Simulation summary

- Al$_{3}$GaGe$_{4}$Pt$_{4}$ (P$\bar{4}$3m): r²SCAN energy relative to the composition-weighted average of PtAlGe and PtGaGe in their F$\bar{4}$3m forms -0.027 meV per atom